{"compound": "GaN (gallium nitride)", "system": "cadmium–gallium defect pair (Cd_Ga–Ga_i), charge +1, spin 1/2, about Cs symmetry, nucleus: Ga with 3 N at 1.93 to 2.02 Å, 1 Cd at 2.43 Å and 5 Ga at 2.46 to 2.60 Å, part of the defect and with the most spin", "method": "DD-PBE0 on HSE06 geometries", "remark": "this charge is never the stable one; the isotropic part lacks core polarization", "⁶⁹Ga isotropic hyperfine coupling [MHz]": 4135, "anisotropic part (A∥ − a_iso)/2 of the ⁶⁹Ga hyperfine interaction [MHz]": 60.0}
{"compound": "beta-gallium oxide", "space_group": "C2/m, no. 12", "system": "potassium substitutional on gallium (K_Ga), charge +1, spin 3/2, on the Ga site with 4 O at a mean 1.84 Å, about C1 symmetry, nucleus: Ga with 6 O at 1.88 to 2.11 Å, 5.07 Å from the atom with the most spin", "method": "PBEsol on HSE06 geometries", "remark": "a lower, rearranged state exists; the isotropic part lacks core polarization", "⁶⁹Ga isotropic hyperfine coupling [MHz]": -25.0, "anisotropic part (A∥ − a_iso)/2 of the ⁶⁹Ga hyperfine interaction [MHz]": -0.19}
{"compound": "GaAs (gallium arsenide)", "system": "silicon–hydrogen defect pair (Si_Ga–H_i), charge +1, spin 1/2, about C3v symmetry, nucleus: Ga with 4 As at 2.44 to 2.46 Å, 6.8 Å from the atom with the most spin, mean of 3 alike", "method": "r2SCAN on HSE06 geometries", "remark": "this charge is never the stable one; the isotropic part lacks core polarization; in a test radical the isotropic part was over 25% off the all-electron value", "⁶⁹Ga isotropic hyperfine coupling [MHz]": 30.9, "anisotropic part (A∥ − a_iso)/2 of the ⁶⁹Ga hyperfine interaction [MHz]": 1.83}
{"compound": "GaP (gallium phosphide)", "system": "platinum substitutional on gallium (Pt_Ga), charge -2, spin 1/2, about Cs symmetry, nucleus: Ga with 4 P at 2.32 to 2.38 Å, 3.72 Å from the atom with the most spin, mean of 3 alike", "method": "HSE06", "remark": "the isotropic part lacks core polarization", "⁶⁹Ga isotropic hyperfine coupling [MHz]": 117, "anisotropic part (A∥ − a_iso)/2 of the ⁶⁹Ga hyperfine interaction [MHz]": 5.37}